FeSbO₄ (No. 109) was studied in PBE0, where its volume per atom equals 11.0 Å³/atom.
Within r2SCAN+rVV10, CsAuS₃ (No. 15) is found to have a volume per atom of 28.1 Å³/atom.